Calculations on phosphorus in an interstitial position (P<sub>i</sub>) in MgZn<sub>3</sub>Se<sub>4</sub> (space group P-43m, No. 215) (atomically ordered alloy) with DFT (r2SCAN) yield a shortest P–Zn separation, defect charge +1 of 2.25 Å, a shortest P–Se separation, defect charge 0 of 2.18 Å and a shortest P–Zn separation, defect charge -1 of 2.27 Å.